DFT results

Measurements on MnO (Fm-3m) find a refractive index of 2.16 (at 589 nm, 298 K).
Task: estimate the HSE06 with independent particles, at long wavelengths result for rock-salt MnO (Fm-3m).
Answer: zero-frequency IPA birefringence from the HSE06 band structure 0.005 and long-wavelength refractive index (HSE06-IPA) 2.04

Task: estimate the HSE06 with independent particles, at long wavelengths result for tetragonal Ag2BeSiS4 (I-4).
Answer: zero-frequency IPA birefringence from the HSE06 band structure 0.073 and long-wavelength refractive index (HSE06-IPA) 2.34

Task: estimate the HSE06 with independent particles, at long wavelengths result for LiSr3RuO6 (R-3c).
Answer: zero-frequency IPA birefringence from the HSE06 band structure 0.054 and long-wavelength refractive index (HSE06-IPA) 2.08

Task: estimate the HSE06 with independent particles, at long wavelengths result for delafossite CuInO2 (R-3m).
Answer: zero-frequency IPA birefringence from the HSE06 band structure 0.158 and long-wavelength refractive index (HSE06-IPA) 2.02